Calculated properties

AgGaP2S6 [C2, no. 5], holes; r²SCAN + SOC; 600 K Seebeck coefficient when doped to 1e+18 carriers per cubic centimeter 695 uV/K; 600 K Seebeck coefficient when doped to 1e+19 carriers per cubic centimeter 497 uV/K; 600 K Seebeck coefficient when doped to 1e+20 carriers per cubic centimeter 304 uV/K; 600 K Seebeck coefficient when doped to 1e+21 carriers per cubic centimeter 132 uV/K
CaAgBi [P63mc, no. 186], conduction electrons; r²SCAN + SOC (remark: The undoped crystal's own electrons and holes change the coefficient by 10 μV/K or more up to 10²⁰ per cm³ at 300 K, up to 10²⁰ at 600 K and up to 10²¹ at 900 K, and the second set's often at heavier doping and lower temperature too. Those values hang on the overlap, and on giving electrons and holes the same relaxation time. r2SCAN can close a real gap. HSE06 gives these bands no gap); 600 K Seebeck coefficient when doped to 1e+18 carriers per cubic centimeter -62 uV/K; 600 K Seebeck coefficient when doped to 1e+19 carriers per cubic centimeter -66 uV/K; 600 K Seebeck coefficient when doped to 1e+20 carriers per cubic centimeter -94 uV/K; 600 K Seebeck coefficient when doped to 1e+21 carriers per cubic centimeter -94 uV/K